* zinc-blende aluminum arsenide, Mo-for-Al substitution: DD-RSH-CAM shortest Mo–As bond length, q = +1 2.46 Å, off-center displacement of Mo (charge state +1) 0.09 Å, shortest Mo–As bond length, q = 0 2.50 Å, off-center displacement of Mo (charge state 0) 0.06 Å, shortest Mo–As bond length, q = -1 2.53 Å, off-center displacement of Mo (charge state -1) 0.00 Å